Calculated properties

1. InSb (F-43m), in tension along [110], other stresses relaxed: r2SCAN meta-GGA d(In–Sb) of the most stretched bond at tensile strain ε = 0% 2.840 Å, d(In–Sb) of the most stretched bond at tensile strain ε = 1% 2.848 Å, d(In–Sb) of the most stretched bond at tensile strain ε = 2.5% 2.861 Å, d(In–Sb) of the most stretched bond at tensile strain ε = 5% 2.883 Å, d(In–Sb) of the most stretched bond at tensile strain ε = 7.5% 2.909 Å, d(In–Sb) of the most stretched bond at tensile strain ε = 10% 2.935 Å